BaMgPt2Ga2 in P-3m1 by r2SCAN -> bulk modulus B 79 GPa
intermetallic Rh3Al in I4/mmm by r2SCAN -> bulk modulus B 241 GPa
intermetallic Mg2Ni2Zn in Immm by r2SCAN -> bulk modulus B 94 GPa
copper chromium sulfide Cu4CrS4 in I-42m by r2SCAN -> bulk modulus B 82 GPa
intermetallic YCoIn5 in P4/mmm by r2SCAN -> bulk modulus B 77 GPa
platinum gallium silicide Pt2GaSi2 in P6_3/mmc by r2SCAN -> bulk modulus B 165 GPa
cobalt nickel antimonide CoNiSb4 in P2/m by r2SCAN -> bulk modulus B 102 GPa
intermetallic V4Rh in C2/m by r2SCAN -> bulk modulus B 221 GPa